| formula | symmetry | system | functional | result |
|---|---|---|---|---|
| CoPdSb4 | P2/m, no. 10 | Sb-121 Moessbauer spectrometry | DFT (r2SCAN) | mean IS (vs. InSb) -0.62 mm/s |
| Hf2Zr2C3 | C2/m, no. 12 | - | DFT (r2SCAN) | mean imaginary part of the interband dielectric function from 800 to 2500 nm 16 |